First-principles data

## HfTiGe (P4/nmm)
rMS-RPBEl results
volume: 17.7 A^3/atom